gas-phase dissociative ionization e⁻ + Mo(EtCp)(CO)(NO) → Mo(EtCp)(CO) + NO⁺ + 2 e⁻ by ωB97M-V//ωB97X-D3(BJ) (remark: not checked against measurements; far from the other functionals) => minimum energy thermochemically required for the reaction at 0 K 12.36 eV
gas-phase electron-impact dissociative ionization e + Ir(NH2)2 → Ir(NH2)⁺ + NH2 + 2e by PBE0-D3(BJ)//ωB97X-D3(BJ) (remark: not checked against measurements) => minimum energy thermochemically required for the reaction at 0 K 11.61 eV
gas-phase electron–MoOCl4 collision process yielding the MoOCl3⁺ fragment ion, a neutral Cl atom and 2 free electrons by r²SCAN-D4//ωB97X-D3(BJ) (remark: not checked against measurements) => minimum energy thermochemically required for the reaction at 0 K 10.76 eV
gas-phase dissociative electron attachment e⁻ + Si(SiMe3)F3 → Si(SiMe3)F2⁻ + F by PBE0-D3(BJ)//ωB97X-D3(BJ) (remark: not checked against measurements) => minimum energy thermochemically required for the reaction at 0 K 5.16 eV
gas-phase dissociative ionization e⁻ + InMe2(NH2) → InMe2⁺ + NH2 + 2 e⁻ by PBE0-D3(BJ)//ωB97X-D3(BJ) (remark: not checked against measurements) => minimum energy thermochemically required for the reaction at 0 K 8.95 eV
the gas-phase dissociative ionization e⁻ + NiCl(NH2) → NiCl + NH2⁺ + 2 e⁻ by B2GP-PLYP-D3(BJ)//ωB97X-D3(BJ) (remark: not checked against measurements; spin-contaminated; an electronic state is unsure) => minimum energy thermochemically required for the reaction at 0 K 14.69 eV
gas-phase ion-pair formation e⁻ + Rh(PMe3) → Rh⁻ + PMe3⁺ + e⁻ by CCSD(T)//ωB97X-D3(BJ) (remark: not checked against measurements; an atom's spin-orbit lowering may be too small) => minimum energy thermochemically required for the reaction at 0 K 8.97 eV
dipolar dissociation (DD) channel e⁻ + GaHF → H⁻ + [GaF]⁺ + e⁻ (gas phase) by B2GP-PLYP-D3(BJ)//ωB97X-D3(BJ) (remark: not checked against measurements) => minimum energy thermochemically required for the reaction at 0 K 10.80 eV